DFT results

Formula & Symmetry & System & Theory & Density of states within about 0.2 eV of the Fermi level [states/eV per atom] & Mean Fermi velocity [10⁵ m/s] \\
\hline
Y2IrSi & Amm2 & +2% uniaxial strain along [001] & mBEEF & 0.637 & 3.258 \\